DFT results

Q: What does r2SCAN+rVV10 with HSE06 band edges give for the TiSb₂(110)/LiH(100) contact (remark: this method failed a lab check: a barrier's change between two metals on one substrate)?
A: The Ec − EF at the interface is 2.95 eV and the EF − Ev at the interface is 1.01 eV.

Q: What does r2SCAN+rVV10 with HSE06 band edges give for rhombohedral Ga₂O₃(0001) grown on CaCO₃(0001)?
A: The valence-band edge of Ga₂O₃ above that of CaCO₃ is -0.136 eV and the conduction-band edge of Ga₂O₃ above that of CaCO₃ is -2.63 eV.

Task: estimate the r2SCAN+rVV10 result for Lu₂Sn₂O₇(110)/PbS(110).
Answer: W_sep 0.604 J m⁻², shortest interatomic distance across the interface 2.32 angstrom and interfacial dipole 0.0847 eV

Q: What does r2SCAN+rVV10 with HSE06 band edges give for Na₂O(110) grown on Si(110), fit 4?
A: The valence-band edge of Na₂O above that of Si is -3.29 eV and the conduction-band edge of Na₂O above that of Si is -0.809 eV.